DFT (r2SCAN) gives Ni2GaAl4 (space group R-3m) a unscreened plasma energy of free electrons of 6.50 eV, a least unscreened plasma energy over polarisations of 4.88 eV, a lowest plasmon of 16.10 eV, a plasmonic quality −ε1/ε2 at 633 nm of 0.68, a sunlight absorbed by an opaque piece of 33 % and a daylight through a 10 nm film of 39 %.

DFT (r2SCAN) predicts that tetragonal Y$_4$BSe$_2$S (space group I$\bar{4}$m2, no. 119) has a unscreened plasma energy of free electrons of 3.29 eV, a least unscreened plasma energy over polarisations of 2.87 eV, a lowest plasmon of 16.92 eV, a sunlight absorbed by an opaque piece of 61 %, a daylight through a 10 nm film of 53 % and a width of hyperbolic range of 0.00 eV.

DFT (r2SCAN) gives half-Heusler NbCoSb (space group F-43m) a unscreened plasma energy of free electrons of 3.02 eV, a lowest plasmon of 18.81 eV, a sunlight absorbed by an opaque piece of 53 %, a daylight through a 10 nm film of 12 % and a mean interband ε2 from 800 to 2500 nm of 6.9.

DFT (r2SCAN) gives cubic Ba$_4$ScNb$_3$O$_{12}$ (space group Im$\bar{3}$m, no. 229) a unscreened plasma energy of free electrons of 3.06 eV, a lowest plasmon of 1.52 eV, a width of clear window above plasmon of 2.65 eV, a sunlight absorbed by an opaque piece of 71 %, a daylight through a 10 nm film of 97 % and a mean interband ε2 from 800 to 2500 nm of 0.79.

DFT (r2SCAN) gives Er5Si3 (space group P63/mcm) a unscreened plasma energy of free electrons of 1.96 eV, a lowest plasmon of 14.91 eV, a sunlight absorbed by an opaque piece of 51 %, a daylight through a 10 nm film of 28 %, a width of hyperbolic range of 0.00 eV and a mean interband ε2 from 800 to 2500 nm of 19.

DFT (r2SCAN) gives ψ-Au$_3$In$_2$ a unscreened plasma energy of free electrons of 6.97 eV, a least unscreened plasma energy over polarisations of 6.43 eV, a lowest plasmon of 10.69 eV, a plasmonic quality −ε1/ε2 at 633 nm of 0.95, a sunlight absorbed by an opaque piece of 24 % and a daylight through a 10 nm film of 22 %.

DFT (r2SCAN) gives hexagonal RhNb$_3$Te$_6$ (space group P6$_3$22, no. 182) a unscreened plasma energy of free electrons of 1.08 eV, a least unscreened plasma energy over polarisations of 1.00 eV, a lowest plasmon of 19.15 eV, a sunlight absorbed by an opaque piece of 55 %, a daylight through a 10 nm film of 33 % and a width of hyperbolic range of 0.00 eV.

DFT (r2SCAN) predicts that PuMgRuRh (space group F-43m) has a unscreened plasma energy of free electrons of 3.88 eV, a lowest plasmon of 14.10 eV, a sunlight absorbed by an opaque piece of 42 %, a daylight through a 10 nm film of 22 % and a mean interband ε2 from 800 to 2500 nm of 40.

DFT (r2SCAN) gives orthorhombic La$_3$Pt$_2$Si$_3$ (space group Cmcm, no. 63) a unscreened plasma energy of free electrons of 2.20 eV, a least unscreened plasma energy over polarisations of 1.53 eV, a lowest plasmon of 13.93 eV, a sunlight absorbed by an opaque piece of 51 %, a daylight through a 10 nm film of 34 % and a width of hyperbolic range of 0.00 eV.

DFT (r2SCAN) predicts that Ti5MnAl2 (space group I4/mmm) has a unscreened plasma energy of free electrons of 2.96 eV, a least unscreened plasma energy over polarisations of 2.18 eV, a lowest plasmon of 16.42 eV, a sunlight absorbed by an opaque piece of 43 %, a daylight through a 10 nm film of 18 % and a width of hyperbolic range of 0.00 eV.

DFT (r2SCAN) gives orthorhombic La$_3$Au$_4$Si$_4$ (space group Immm, no. 71) a unscreened plasma energy of free electrons of 2.98 eV, a least unscreened plasma energy over polarisations of 1.97 eV, a lowest plasmon of 13.04 eV, a sunlight absorbed by an opaque piece of 49 %, a daylight through a 10 nm film of 29 % and a width of hyperbolic range of 0.00 eV.

DFT (r2SCAN) predicts that Ti3SnB (space group Pm-3m) has a unscreened plasma energy of free electrons of 2.78 eV, a lowest plasmon of 17.61 eV, a sunlight absorbed by an opaque piece of 51 %, a daylight through a 10 nm film of 23 % and a mean interband ε2 from 800 to 2500 nm of 22.